Formula  Symmetry  System  Theory  Remark  kL (300 K, defect conc. 1e21 cm⁻³) [W m-1 K-1]
4H-SiC  P63mc  Ge on C's site, 4H polytype, hexagonal (h) C site, neutral, averaged over directions  PBEsol (partly with r²SCAN force constants) + T-matrix and Boltzmann transport  the same calculation in r2SCAN missed its lab check; rough, as it's largely extrapolated to long waves  66.9